| Crystal | Space group | Theory | Result |
|---|---|---|---|
| Ca3BCNCl2 | Pnma | HSE06 | computed lowest direct bandgap 3.08 eV; computed band gap with SOC 3.08 eV |
| CaRhAsO6 | P-31c | r2SCAN | site-projected magnetic moment of Rh 0.83 μB; site-projected magnetic moment of O 0.14 μB |
| Ba3Rh2In | P2_1/c | r2SCAN | ΔE_f -0.34 eV atom⁻¹ |
| Rb2Tl2Se3 | C2/m | r2SCAN+rVV10 shifted to the HSE06 gap | RI at 589 nm (vibration direction 49° from a) 0.14; principal refractive index at 589 nm (axis inclined 23° to c) 2.54; refractive index n_b at 589 nm 3.03 |
| MgHfNb2N4 | P2/m | r2SCAN | minimum Mg–N interatomic distance 2.16 angstrom; minimum Hf–N interatomic distance 2.20 angstrom; minimum Nb–N interatomic distance 2.20 angstrom |
| C30H18O6 | P-1 | HSE06 | computed bandgap energy 2.95 eV |
| Rb2WO2F4 | C2/m | HSE06 | computed bandgap energy 4.20 eV |
| Ba3GaAlSn2 | Imm2 | r2SCAN | ΔE_f -0.69 eV atom⁻¹ |